Calculations on TaNbN2 (P-6) with MACE-MPA-0 (machine-learned potential) (remark: without LO-TO splitting) yield a top zone-centre optical mode of 550 cm-1. Calculations on Ta4WN5 (P-6m2) with PET-OMat-S (machine-learned potential) (remark: without LO-TO splitting) yield a top zone-centre optical mode of 607 cm-1.